Calculated properties

Q: What does PBE give for CrPbO4 (No. 65) (+1% biaxial strain in the (001) plane)?
A: The density of states N(E) averaged over approximately E_F ± 0.2 eV is 0.375 states/eV per atom, the spin polarization ratio near the Fermi energy is 95.84 % and the largest atomic spin magnetic moment is 1.833 Bohr magnetons.